DFT results

Ge–Si bond-breaking reaction of the SiGe model cluster Ge(SiH3)(OH)2-SiH3 with HF and HCl in water, 3 further explicit waters, etchant at 1 mol/L, its parts already together, associative path by PBE0-D3(BJ)/SMD//B3LYP-D4 (remark: this method missed its lab check) → G(reactant complex) − G(separated reactants) at 25 °C 3.7 kJ mol⁻¹, Gibbs free energy of the first transition state (Ge-F bond formation and H transfer) relative to the separated reactants at 25 °C 31.0 kJ mol⁻¹, ΔG(INT) vs. separated reactants (adduct, 25 °C) 4.8 kJ mol⁻¹, G(TS2) − G(separated reactants) for Ge–Si bond breaking with H transfer at 25 °C 150.2 kJ mol⁻¹, G_rel of the product complex (25 °C, reference: infinitely separated reactants) -9.4 kJ mol⁻¹
free pair of neutral chromium and iron atoms, lowest electronic state found, classical scattering by the repulsive part of the potential, by centre-of-mass energy by scalar-relativistic LDA (remark: not checked against measurements) → momentum-transport cross section for collisions at 100 eV 2.79 Å², momentum-transport cross section for collisions at 300 eV 1.78 Å², momentum-transport cross section for collisions at 1000 eV 0.992 Å², momentum-transport cross section for collisions at 3000 eV 0.519 Å²
one hydrogen atom incorporated on the iridium sublattice of IrAl at 2.3 Å below the Al/Ir-terminated (110) face, H sits at the side of the vacancy, whose formation is included by rev-vdW-DF2 (remark: this method missed its lab check on pure metals) → substitution energy (H taken from gaseous ½ H2, Ir returned to solid Ir) 1.58 eV, energy change on moving the impurity to this site from an equivalent site 4.4 Å below the surface -0.30 eV
the gas-phase reaction AlHMe2 + H2O → AlMe2(OH) + H2 by PBE0-D3(BJ) (remark: not checked against measurements; the reactants first form a complex; the barrier from the reactants' complex may be much higher) → Δ‡H (one step, 298 K, from separated reactants) -34.1 kJ mol⁻¹, entropy of activation at 298 K and 1 bar (elementary step, from separated reactants) -149 J/(mol K)
MoSi2 (No. 139), Ga-for-Si substitution (GaSi) by PBEsol + defect scattering theory (remark: not checked against measurements; only the initial slope, as a whole at.% may add far less; may not be converged with the cell's size) → Tr(Δρ_0)/(3c) (c → 0) 9.74 μΩ cm per at.%
film of HfO2 on SiO2-covered Si(110), Si dangling bond (backed by three Si, a centre of the Pb family) (charge -1; 0.4 Å into the Si from the Si/SiO2 interface at the channel's upper face; nearest its centre are Si at 0.0 Å, Si at 2.3 Å and Si at 2.3 Å) in a stack by PBEsol on HSE06 geometries (remark: atoms' shifts narrowly missed their lab check; one small model of the interface) → change in Si 2p binding energy on introducing the defect (initial-state model, single atom, higher in value of 2 kinds of site 4.1 Å from the defect centre) -0.18 eV, defect-induced O 1s BE shift in the initial-state approximation (one atom, 4.1 Å from the defect center) -0.23 eV
Hf(NMe2)4 adsorbed on TiN(111), with a full layer of O in the places of the next N, coverage 0.68 per nm², intact by r2SCAN+rVV10 (remark: an idealized termination; a bond of the surface opens) → shortest N-Ti bond length between adsorbate and surface 2.04 Å, largest Hf-N bond length change upon adsorption 0.209 Å, largest C-N bond length change upon adsorption 0.045 Å, largest C-H bond length change upon adsorption -0.010 Å
gas-phase reaction Si(iBu)(NMe2)3 → SiH(NMe2)3 + Me2C=CH2 by transition-state theory on r2SCAN-D4//PBE0-D3(BJ) (remark: not checked against measurements) → log10 of the high-pressure-limit rate constant in s⁻¹ at 200 °C -20.0, log10 of the high-pressure-limit rate constant in s⁻¹ at 300 °C -14.2, log10 of the high-pressure-limit rate constant in s⁻¹ at 400 °C -10.1
free pair of neutral selenium and cesium atoms, lowest electronic state found, relative to the separate atoms by scalar-relativistic Hartree-Fock (remark: not checked against measurements) → interatomic potential energy U(r) at r = 2.2 Å 2.551 eV, interatomic potential energy U(r) at r = 2.4 Å 0.482 eV, interatomic potential energy U(r) at r = 2.6 Å -0.640 eV
zinc-blende SiC (3C, F-43m) with 6.25% As substitution on the C sublattice (3.0×10²¹ dopants/cm³), periodic array of neutral dopants, at the undoped r2SCAN lattice, no spin-orbit coupling by HSE06 on r2SCAN geometries (remark: this method missed its lab check; the Fermi level is uncertain) → ε_F − ε_v 2.640 eV
amorphous InGaZnO4 with a low mass density of 5.53 g cm⁻³, O atom (bonded to 1 In, 1 Ga and 2 Zn; 2.72 Å from the defect) at an O vacancy holding two H (charge 0; as two H on metals; the missing O was bonded to 4 In; nearest metals In at 2.1 Å, In at 2.3 Å, In at 2.3 Å, In at 2.5 Å and Zn at 3.5 Å) by r²SCAN (remark: not checked against measurements; a learned potential made the glass; the structure isn't a minimum in HSE06; with the core hole its sign may differ) → O 1s XPS binding energy shift (initial-state approximation) referenced to the mean of all O sites in the defect-free film 0.02 eV, initial-state ΔBE(O 1s) vs. the same atom without the defect -0.08 eV
Mo_ad on free-standing ML 2H-WS2 by r2SCAN+rVV10 → ground-state charge for electron chemical potential at midgap 1 e
the reaction AlH2(Me-amd)* → AlH(Me-amd)* + H* on Al/Rh-terminated RhAl(110), Me-amd: N,N'-dimethylacetamidinate by harmonic transition-state theory on r2SCAN+rVV10//rev-vdW-DF2 (remark: the same calculation in rev-vdW-DF2 missed its lab check on barriers) → log10 of the reverse rate coefficient in s⁻¹ per surface site at 300 °C, for unit coverages of the reacting species 12.7, log10 of the reactive uptake coefficient per gas-surface collision at T = 300 °C 0.0
4-layer stack of BN in Ab Bc Ca Bc stacking, sites lettered from the bottom, anions in capitals by HSE06 on r2SCAN+rVV10 geometries (remark: not checked against measurements) → valence-band maximum (VBM) at K vs. vacuum above the slab -6.507 eV, share of the VBM partial charge density in layer 1 from the bottom 100 %, share of the VBM partial charge density in layer 2 from the bottom 0.00 %, share of the VBM partial charge density in layer 3 from the bottom 0.00 %, share of the VBM partial charge density in layer 4 from the bottom 0.00 %, CBM at M vs. vacuum (top surface) -0.976 eV
gas-phase dissociative electron attachment e⁻ + As(vinyl) → As⁻ + C2H3 by r2SCAN-D4//ωB97X-D3(BJ) (remark: not checked against measurements) → thermodynamic threshold energy at 0 K 2.01 eV
gaseous HfMe(NMe2)2, name: bis(dimethylamido)(methyl)hafnium by ωB97M-V//ωB97X-D3(BJ) → Hf 5d character of the orbital vacated on vertical ionization 63 %, Hf 6s character of the orbital vacated on vertical ionization 30 %, proportion of the orbital vacated on vertical ionisation lying outside the occupied shells of the free atoms 4 %, root-mean-square radius of the orbital emptied on vertical ionisation 1.7 Å
a-Al2O3 (7.2 F/nm²), C atom (in CH3; bonded to 3 H, and to Al of the surface) of reacted InMe3 (split into C2H6In (on F) and CH3 (on Al)), coverage 0.90 per nm² by HSE06 ΔSCF on r2SCAN+rVV10 geometries (remark: not checked against measurements; one small patch, and a learned potential made the glass; the surface is metastable, as it has a lower form; other products may be lower) → chemical shift ΔE_b of the C 1s core level relative to C with 3 H and one In as bonded neighbours in an isolated In(CH3)3 molecule 1.02 eV
w-AlN, Cl-for-N substitution (ClN), neutral, Cl relaxed off the site by GGA-PBEsol → shortest Cl–Al distance among the neighbors of Cl and of its initial site 2.15 Å, stretching constant k(Cl–Al) for the nearest Al among atoms neighboring Cl or its starting site 9.4 eV/Å², interatomic distance from Cl to each of its 2nd to 4th nearest Al among the neighbours of Cl and of its original site 2.36 Å, k_stretch(Cl–Al) for the 2nd–4th closest Al to Cl among those adjacent to it or to its initial site 3.6 eV/Å²
polar o-Hf0.5Zr0.5O2 with 12.5% of the cations replaced by Ti, (111) film at 0% biaxial strain, one quasi-random Hf14Zr14Ti4O64 cell by GGA-PBEsol (remark: not checked against measurements) → ε_r^S (static, mean) 29.1, clamped out-of-plane dielectric constant of the film (static) 28.1, one third of the trace of the optical dielectric tensor 5.61, long-axis (a) static dielectric constant, strain-clamped 24.6, static relative permittivity ε_r along the b axis at constant strain 32.0, static dielectric constant along the polar c axis at fixed strain 30.8
wurtzite GaN (P63mc), Mn on Ga's site, net spin 4 μB at charge 0 and 5 μB at charge -1 by r²SCAN (remark: from an extrapolated curve; such barriers missed their lab check, and real ones can be far lower) → classical h⁺ capture barrier (CCD curve crossing, q_initial = -1) 0.36 eV
WSi2 (No. 139), C11b structure, under a constant hydrostatic pressure of 4 GPa, in tension along [100], other stresses relaxed, stress and strain counted from the hydrostatic state by r²SCAN → enthalpy change ΔH at a tensile strain of 1% 1.8 meV/atom, enthalpy change ΔH at a tensile strain of 2.5% 10.7 meV/atom, enthalpy change ΔH at a tensile strain of 5% 40.7 meV/atom, enthalpy change ΔH at a tensile strain of 7.5% 86.9 meV/atom, enthalpy change ΔH at a tensile strain of 10% 146.7 meV/atom, enthalpy change ΔH at a tensile strain of 12.5% 218.1 meV/atom
RuLu3 (No. 62), r2SCAN structure, axes c < a < b by HSE06 + Boltzmann transport with a constant relaxation time (remark: the same calculation in r2SCAN missed its lab check on Hall coefficients for a constant mean free path) → ordinary low-field Hall coefficient R_H for B ∥ a at 295 K (negative for electrons) -4.26 ×10⁻¹⁰ m³/C, ordinary R_H (B ∥ b, B → 0, 295 K) -20.2 ×10⁻¹⁰ m³/C, ordinary weak-field Hall coefficient at 295 K with the field along the c axis (negative for electron-like carriers) -4.86 ×10⁻¹⁰ m³/C, direction-averaged ordinary low-field Hall coefficient R_H at 295 K (negative for electrons) -9.77 ×10⁻¹⁰ m³/C
In9Ni2K (No. 191), r2SCAN structure by LAK + Boltzmann transport with a constant mean free path (remark: not checked against measurements) → Δρ_⊥/ρ_0 (orbital, averaged over three axes, Bλ = 100 T·nm) 3.2 %, Δρ_⊥/ρ_0 (orbital, averaged over three axes, Bλ = 1000 T·nm) 72 %, longitudinal orbital magnetoresistance Δρ/ρ at Bℓ = 100 T nm, averaged over three axes 1.4 %, longitudinal orbital magnetoresistance Δρ/ρ at Bℓ = 1000 T nm, averaged over three axes 23 %
hydrogen-free a-SiOC containing 9 at.% carbon (Si42C10O64 cell), reaction Si-O + NH3 → Si-NH2 + H-O of one molecule with one Si-O bond, at one 1.67 Å bond picked for a low transition state, with the attacked Si bonded to 4 O, and the leaving O to 2 Si at an angle of 158° to the bond by r2SCAN+rVV10 (remark: barely checked against measurements; the glass is a bond-switching model; other bonds change too; probably about 0.2 eV too low, to judge by coupled cluster on molecules; includes the molecule's move from another atom, where it may react more easily) → activation energy relative to the molecule's lowest-energy state next to the bond 0.74 eV
Cu2CaP2 (No. 139), r2SCAN structure by HSE06 + Boltzmann transport with a constant mean free path (remark: the same calculation in r2SCAN missed its lab check; the mean Hall coefficient's sign depends on the scattering that is assumed) → ordinary low-field Hall coefficient R_H for B ∥ a at 295 K (negative for electrons) 3.15 ×10⁻¹⁰ m³/C, ordinary weak-field Hall coefficient at 295 K with the field along the c axis (negative for electron-like carriers) -21.2 ×10⁻¹⁰ m³/C, direction-averaged ordinary low-field Hall coefficient R_H at 295 K (negative for electrons) -4.96 ×10⁻¹⁰ m³/C
gaseous CuCp(OH2), name: aqua(cyclopentadienyl)copper by r2SCAN-D4//ωB97X-D3(BJ) (remark: not checked against measurements) → vertical ionization potential 6.75 eV, adiabatic ionization energy (AIE) including structural rearrangement of the cation 6.57 eV, electron affinity (vertical) 0.35 eV, AEA to a weakly bound anionic complex of fragments 0.40 eV, vertical electron detachment energy of the weakly bound anionic fragment complex 1.89 eV
4H-SiC (P63mc), interstitial Ag, in the lowest form on its migration path by r²SCAN (remark: a rival form or path lies close; not checked against measurements) → minimum eigenvalue of the elastic dipole tensor P(q = +1), electron chemical potential at the VBM (positive for a defect that expands the host) 22.4 eV, elastic dipole P_mid (intermediate eigenvalue, positive for outward expansion of the crystal), charge +1, E_F = VBM 29.3 eV, largest principal elastic dipole component, q = +1, Fermi level referenced to and set at the VBM (positive sign for lattice dilation) 29.3 eV
a-InGaO (In:Ga = 1:2), Ga atom (bonded to 4 O; to 5 O without the defect; 3.63 Å from the defect) at interstitial H (charge +1; as a hydroxyl; nearest metals Ga at 2.5 Å, Ga at 2.6 Å, In at 2.7 Å, Ga at 2.7 Å and In at 2.9 Å) by HSE06 on r2SCAN geometries (remark: such values missed their lab check; a learned potential made the glass; includes a lasting rearrangement of the glass) → ⁷¹Ga C_Q -10.2 MHz
amorphous Si36O75H6 cell representing SiO2 with one OH per six silicon atoms, reaction Si-O + HF → Si-F + H-O of one molecule with one Si-O bond, at one 1.62 Å bond picked as typical, with the attacked Si bonded to 4 O, and the leaving O to 2 Si at an angle of 131° to the bond by transition-state theory on r2SCAN+rVV10 (remark: not checked against measurements; the glass is a bond-switching model; may be several orders of magnitude too high; the attacked bond doesn't fully break; no tunnelling or back reaction) → log10 of the rate constant in s⁻¹ from the pre-reaction complex at 25 °C 1.8, reaction rate per bond at 25 °C in equilibrium with a gas reservoir at 1 bar (log10 of the value in s⁻¹) -9.5
C (No. 227), substitutional Br (BrC), charge +1, no free-carrier scattering, 1e20 defects/cm³ by r2SCAN + T-matrix and Boltzmann transport (remark: this method missed its lab check on dopants that give free carriers) → 300 K lattice thermal conductivity with phonon MFPs boundary-limited to 20 nm 58.0 W/(m·K), 300 K lattice thermal conductivity with phonon MFPs boundary-limited to 100 nm 137 W/(m·K), 300 K lattice thermal conductivity with phonon MFPs boundary-limited to 1000 nm 226 W/(m·K)
SiMe2Cl2 adsorbed on bare NiAl(110), coverage 1.08 per nm², intact by r2SCAN+rVV10 (remark: this method missed its lab check; at best metastable, as a reacted form is lower in r2SCAN+rVV10) → E_ads (negative for stable adsorption) -0.43 eV
the gas-phase dissociative ionization e⁻ + MnO(OH)2 → Mn(OH)2⁺ + O + 2 e⁻ by PBE0-D3(BJ)//ωB97X-D3(BJ) (remark: not checked against measurements) → thermodynamic threshold energy at 0 K 12.15 eV